Computed values

Calculations on Mg<sub>3</sub>Hg<sub>2</sub>SeTe<sub>4</sub> (R3m) (-1% equibiaxial strain in (0001)) with HSE06 hybrid DFT yield a strain along the (0001) plane normal of 0.788 %. With DFT (PBEsol), we obtain for ScHf2Fe9 (R-3m) (+1.5% biaxial strain in the (0001) plane) a strain along the (0001) plane normal of -1.102 %. With HSE06 hybrid DFT, we obtain for InAl5P2As4 (P3m1) (-1% biaxial strain in the (0001) plane) a strain along the (0001) plane normal of 0.562 %. Calculations on InGa5P2Sb4 (P3m1) (-0.75% biaxial strain in the (0001) plane) with r2SCAN meta-GGA yield a strain along the (0001) plane normal of 0.280 %.